Simulation summary

With r2SCAN on r2SCAN+rVV10 geometries, we obtain for the reaction Ga-O + CH3OH → Ga-OCH3 + H-O of one molecule with one Ga-O bond in a-InGaZnO4 (at one 1.84 Å bond picked for a low product, with the attacked Ga bonded to 4 O, and the leaving O to 2 Ga and 1 Zn at angles of 111° and 123° to the bond) (remark: not checked against measurements; a learned potential made the glass; other bonds change too; the search is unsure in glasses with a metal) a relative energy ΔE of the reactant complex (free gas + empty glass = 0) of 0.92 eV.
Calculations on an orthorhombic (Pca2_1) Hf0.5Zr0.5O2(111) ferroelectric capacitor with Ru(0001) electrodes at zero bias (6 cation planes thick, ordered alloy, hcp Ru strained to fit the film, abrupt single-domain model, polarization counted from cubic fluorite, with Zr in place of all the outermost cations at its top interface) with TASK on r2SCAN+rVV10 geometries (remark: not checked against measurements) yield an up-minus-down polarization difference in n-type SBH, averaged over both electrodes of 0.04 eV.
With PBEsol on HSE06 geometries, we obtain for the Hf vacancy paired with substitutional W on the Hf site (V_{Hf}–W_{Hf}) in monoclinic hafnium oxide (charge -1, spin 1/2, about C1 symmetry, nucleus: Hf with 7 O at 2.04 to 2.24 Å, 2.22 Å from the atom with the most spin) (remark: this charge is never the stable one; the isotropic part lacks core polarization) a ¹⁷⁷Hf Fermi contact hyperfine interaction of -16.2 MHz and a ¹⁷⁷Hf anisotropic hyperfine parameter b (A∥ = a + 2b) of -0.44 MHz.
Calculations on an In atom (bonded to 6 O; to 5 O without the defect; 2.60 Å from the defect) at interstitial H (charge -1; as a hydroxyl; nearest metals Zn at 2.5 Å, In at 2.6 Å, In at 2.6 Å, Zn at 2.7 Å and In at 2.9 Å) in amorphous In-Zn oxide (In:Zn = 2:1) with HSE06 on r2SCAN geometries (remark: such values missed their lab check, which had only other elements; a learned potential made the glass; it may ionize in a larger cell; metals trap two of the electrons, and in HSE06 such forms are almost never as stable as charge +1; includes a lasting rearrangement of the glass) yield a C_Q(¹¹⁵In) of -55 MHz.
With DD-r2SCAN, we obtain for substitutional S on the C site paired with substitutional Be on the Si site (S_{C}–Be_{Si}) in 4H-silicon carbide (in its lowest form at each charge) (remark: not checked against measurements) a V_rel (q = 0) of 6.8 Å^3, a strain derivative of the formation energy in charge state 0 under tensile biaxial strain in the (001) plane of -179 meV/%, a strain derivative of the defect formation energy for uniaxial stress along [100] (tensile strain positive), charge state 0, minimum over defect orientations of -77 meV/% and a strain derivative of the defect formation energy for uniaxial stress along [100] (tensile strain positive), charge state 0, maximum over defect orientations of -69 meV/%.
Calculations on substitutional Si on the Ga site paired with substitutional Fe on the Ga site (Si_{Ga}–Fe_{Ga}) in wurtzite gallium nitride (P63mc, No. 186) (in its lowest form at each charge) with DFT-HSE06 (remark: not checked against measurements) yield a V_rel (q = 0) of -2.8 Å^3, a strain derivative of the formation energy in charge state 0 under tensile biaxial strain in the (001) plane of 41 meV/%, a strain derivative of the defect formation energy for uniaxial stress along [100] (tensile strain positive), charge state 0, minimum over defect orientations of -2 meV/% and a strain derivative of the defect formation energy for uniaxial stress along [100] (tensile strain positive), charge state 0, maximum over defect orientations of 27 meV/%.
With DFT-PBEsol, we obtain for trigonal silicon nitride (P31c, No. 159) (α-Si3N4-type structure, in tension along [0001], other stresses relaxed) a true tensile stress at 15% strain of 44.3 GPa, a true tensile stress at 17.5% strain of 48.8 GPa, a true tensile stress at 20% strain of 52.4 GPa, a true tensile stress at 22.5% strain of 55.2 GPa, a true tensile stress at 25% strain of 56.9 GPa and a true tensile stress at 27.5% strain of 57.0 GPa.
With RPBE on rescaled rev-vdW-DF2 geometries, we obtain for N diffusion into the Al-terminated NiAl(100) surface (the most weakly bound atom of an adsorbed layer of 10.6 N atoms/nm² (7 per cell), with the others left on the surface, from its most stable site up to 2.15 Å deep to that 2.15 to 4.3 Å deep) (remark: not checked against measurements; metastable, as a structure with another adatom moved lies lower; not the effective barrier, as the route passes a lower minimum that would trap the atom) a saddle-point energy relative to the initial site, ZPE not included of 2.90 eV.
Calculations on the Ni adatom on Ni/Si-terminated δ-Ni2Si(101) (ideal cut, lowest-energy termination) with RPBE (remark: the same calculation in r2SCAN missed its lab check on pure metals' adatoms; a lower path may exist; uses lower magnetic states in which it wasn't relaxed) yield an activation energy for migration across [010] of 1.36 eV and a sum of formation and migration energies for diffusion across [010], stoichiometric composition at 300 °C of 1.85 eV.
Calculations on an In atom (bonded to 6 O; 2.63 Å from the defect) at interstitial H (charge +1; as a hydroxyl; nearest metals In at 2.5 Å, Zn at 2.6 Å, In at 2.6 Å, Zn at 2.7 Å and Zn at 2.8 Å) in amorphous mixed oxide of indium, gallium and zinc in the atomic proportions 2:1:3 with HSE06 on r2SCAN geometries (remark: such values missed their lab check, which had only other elements; a learned potential made the glass; the sign means little, as η is near 1) yield a C_Q(¹¹⁵In) of -53 MHz.
With r2SCAN+rVV10, we obtain for the band of the Mo-F stretch of F bonded to Al and Mo (the 2nd highest in wavenumber of 3 such; one mode per cell) at the reacting site after the step MoF6 → MoF5* + F* on bare aluminum (111) substrate (1.1 nm² cell) (remark: not checked against measurements; the product may have lower forms) a surface-normal component of the infrared intensity per cell of 0.1 km/mol.
Calculations on substitutional P on the Si site paired with substitutional F on the O site (P_{Si}–F_{O}) in sinoite (disilicon dinitride oxide) (charge +1, spin 1/2, about C1 symmetry, nucleus: F with 1 Si at 1.60 Å, part of the defect, 2.86 Å from the atom with the most spin) with DFT-HSE06 (remark: in a test radical the isotropic part was over 25% off the all-electron value) yield a ¹⁹F isotropic hyperfine interaction A_iso of 3.38 MHz and an axial component b of the fluorine-19 hyperfine interaction (A∥ = a_iso + 2b) of 1.15 MHz.
With PBEsol on rescaled r2SCAN geometries, we obtain for a pair of substitutional copper (replacing cobalt) and interstitial oxygen atoms in cubic cobalt (Fm-3m, No. 225) (108-site supercell, 2.00 Å apart, sharing 4 host neighbours, O beside 5 Co) (remark: not checked against measurements) a binding energy (positive for attraction) of -0.158 eV.
With optB88-vdW//rev-vdW-DF2, we obtain for the reaction H2O2* → 2 OH* on Ir(111) precovered with 1.9 (EtCp) per nm² (1.61 nm² cell) (remark: the same calculation in rev-vdW-DF2 missed its lab check on clean surfaces' barriers) an intrinsic activation energy of the surface step, from the adsorbed reactant of 0.01 eV and a reverse activation barrier from the separately adsorbed products of 2.49 eV.
Calculations on a Cu interstitial paired with substitutional Ge on the Si site (Cu_{i}–Ge_{Si}) in low quartz (silica) (charge 0, spin 1/2, about C1 symmetry, nucleus: Cu with 2 O at 1.93 to 1.98 Å and 1 Ge at 2.33 Å, part of the defect and with the most spin) with PBEsol on HSE06 geometries (remark: transition-metal guests' couplings missed their lab check; this charge is never the stable one; much of the isotropic part may be the PAW potential's error; the orbital term is left out, and may be large) yield a ⁶³Cu isotropic hyperfine constant of 355 MHz.
Calculations on an O atom (bonded to 3 In and 1 Ga; 3.30 Å from the defect) at interstitial H (charge -1; as a hydroxyl; nearest metals Ga at 2.3 Å, Ga at 2.6 Å, In at 2.6 Å, Ga at 2.6 Å and In at 2.7 Å) in amorphous indium gallium oxide with an atomic In:Ga ratio of 1:1 with LAK on r2SCAN geometries (remark: such values missed their lab check; a learned potential made the glass; metals trap two of the electrons, and in HSE06 such forms are almost never as stable as charge +1; includes a lasting rearrangement of the glass) yield a C_Q(¹⁷O) of 1.68 MHz.
With DFT (LDA), we obtain for (Ga, W) co-doped rutile TiO2 with 2 Ga and 1 W on Ti sites in 16 formula units (lowest arrangement found, stress-free, space group Fmm2, the ideal rutile cell's axes a ≤ b) (remark: not checked against measurements; undoped rutile TiO2 comes out much too soft; includes local shifts around the defects) a mean Ti polar displacement along the a axis of 0.000 Å, an average b-axis polar displacement of titanium atoms of 0.000 Å, an average Ti polar off-centering along c of 0.008 Å and a point-charge polarization with formal ionic charges of 2.3 μC cm⁻².
With rev-vdW-DF2, we obtain for an ordered monolayer of the sulfonic acid C6H6O3S (R-SO3H → RSO3* + ½ H2, R = phenyl) on adsorbate-free Pt(111) surface (5 molecules per nm², 2 per cell) (remark: this kind of calculation missed its lab check; such changes were mostly too negative; includes a rearrangement of the surface) a coating-induced work function change of -2.97 eV.
Calculations on substitutional Cu on the Ti site (Cu_{Ti}) in rutile titanium dioxide (P42/mnm, No. 136) (net spin 3 μB at charge 0 and 2 μB at charge -1) with DFT-HSE06 (remark: the same atoms are lower as another defect; depends on the cell's size; the host itself traps this carrier about as well) yield an acceptor ionization energy (-/0) of 0.41 eV and an E_c − ε(-/0) of 3.01 eV.
Calculations on Cl on O's site next to La on Zr's site in monoclinic ZrO2 (P21/c) (charge -1, spin 1/2, on the O site with 3 Zr at a mean 2.09 Å, about C1 symmetry, nucleus: O with 4 Zr at 2.13 to 2.30 Å, 3.76 Å from the atom with the most spin) with DD-PBE0 on HSE06 geometries yield a ¹⁷O A_iso of -0.63 MHz, a ¹⁷O anisotropic hfi parameter (A∥ − a)/2 of -2.22 MHz, a ¹⁷O quadrupole coupling constant of -0.47 MHz and a net unpaired spin inside the atomic Voronoi polyhedron of 0.022 electrons.
Calculations on Al on Sn's site next to Ta on Sn's site in rutile SnO2 (P42/mnm) (charge +1, spin 1/2, about Cs symmetry, nucleus: Sn with 6 O at 2.05 to 2.10 Å, 4.64 Å from the atom with the most spin, mean of 2 alike) with r2SCAN on HSE06 geometries yield a net unpaired spin inside the atomic Voronoi polyhedron of -0.001 electrons.
With r2SCAN-D4/SMD//B3LYP-D4, we obtain for hydrolysis of Si(NH2)3–NHSi(CH3)3 (a cluster mimicking SiCN) at the Si–N bond promoted by H3PO4(aq) (3 further explicit waters, etchant at 1 mol/L, associative path) (remark: this method missed its lab check; no saddle was found, so a constrained structure stands in for it) a free energy of the third transition state (Si-N bond breaking) with respect to the isolated reactants at 25 °C of -39.1 kJ mol⁻¹.
With r2SCAN+rVV10 on rescaled rev-vdW-DF2 geometries, we obtain for a chemisorbed atomic F layer on the Pd(111) surface (10.1 F atoms/nm²) (remark: the same calculation in rev-vdW-DF2 missed its lab check on pure metals; metastable, as a structure with a displaced host atom lies lower) an average binding energy per F with μ_F = E(HF, g) − ½ E(H2, g), negative if exothermic of 0.63 eV.
Calculations on oxygen atom transfer between RuH2(PF3)3 and N2O to give RuH2(O)(PF3)3 and N2 in the gas phase with ωB97X-D3(BJ) yield a Hirshfeld partial charge on the Ru atom of the first reactant of 0.06 e, a length of the reacting N–O bond in the second reactant of 1.18 Å, a Mayer bond order (MBO) of the reactive N–O bond in the second reactant of 1.74 and a Hirshfeld charge of the reacting N atom in the second reactant of 0.22 e.
With DFT-HSE06, we obtain for Er on B's site in cubic BN (with the pure elements as reservoirs) (remark: not converged with the cell's size; the guest's 4f shell is frozen; not checked against measurements) a defect formation energy with E_F halfway between the VBM and CBM of 9.58 eV, a favoured charge state with the Fermi energy at the middle of the band gap of 0.00 e and an E_f(q = 0, E_F = E_VBM) of 9.58 eV.
Calculations on non-polar orthorhombic (Pbcn) HfO2 with C on 3.12% of the anion sites and compensating vacancies on 3.12% of the O sites (stress-free, Hf32C2O60 cell) with r2SCAN+rVV10 yield a CN_eff(Hf) of 5.7, a mean bond length around Hf of 2.082 Å, a CN_eff(O) of 2.9, a mean bond length around O of 2.082 Å, a CN_eff(C) of 4.0 and a mean bond length around C of 2.124 Å.
With ωB97M-V//ωB97X-D3(BJ), we obtain for the gas-phase CpH elimination CpRh(CO)2 + PH3 → Rh(PH2)(CO)2 + HCp (remark: this method missed its lab check on transition metals' reaction enthalpies) a heat of reaction ΔH at 298 K of 143.8 kJ mol⁻¹, a reaction Gibbs free energy (T = 100 °C, p = 1 bar) of 131.7 kJ mol⁻¹, a reaction Gibbs free energy (T = 200 °C, p = 1 bar) of 128.3 kJ mol⁻¹, a reaction Gibbs free energy (T = 300 °C, p = 1 bar) of 124.9 kJ mol⁻¹ and a reaction Gibbs free energy (T = 400 °C, p = 1 bar) of 121.4 kJ mol⁻¹.
Calculations on a N interstitial (N_{i}) in hexagonal pentatitanium trisilicide (P63/mcm, No. 193) (most stable site, N next to 6 Ti) with DFT-r2SCAN yield a net Bader charge of nitrogen of -1.78 e and a volume of the N atom's Bader basin of 11.8 Å^3.
Calculations on interstitial O next to a vacancy of Al in Al3Ta (I4/mmm) (vacancy on the 2b Al site, D022 structure) with PBEsol + defect scattering theory (remark: not checked against measurements; only the initial slope, as a whole at.% may add far less; spin-orbit coupling would change it; probably only metastable against splitting into two defects) yield a Tr(Δρ_0)/(3c) (c → 0) of 224 μΩ cm per at.%.
Calculations on a Fe interstitial paired with a substitutional Al atom (Fe_{i}–Al_{Si}) in diamond cubic silicon (net spin 4 μB at charge +1 and 3 μB at charge 0) with HISS yield a generalized coordinate change ΔQ, charge states +1/0 of 1.61 amu^½ Å and a maximum ionic displacement between the +1 and 0 charge states of 0.16 Å.
Calculations on an In-site vacancy near the interface of HfO2 atop In-terminated InAs(001) (6.7 Å into the InAs from interface 2, the lower cation-terminated (001) face of InAs against HfO2, at a site bonded to 4 As, Fermi level at the VBM of InAs, against tetragonal In) with DFT-r2SCAN (remark: one site in one model; not checked against measurements) yield an E_form(q = -2) of 3.80 eV and an E_form(q = -3) of 4.21 eV.
Calculations on Mo migration along the Σ9 (221)[1-10] symmetrical tilt grain boundary in fcc Rh with RPBE (remark: the same calculation in r2SCAN missed its lab check) yield an E_a along [1-10], with any defect formation energy included of 2.31 eV, an E_a along [11-4], with any defect formation energy included of 2.31 eV, a minimum activation energy over directions, referenced to bulk diffusion of -1.38 eV and an effective boundary activation energy with segregation, Q_gb + E_seg, minus the bulk activation energy (lowest-Q direction) of -1.53 eV.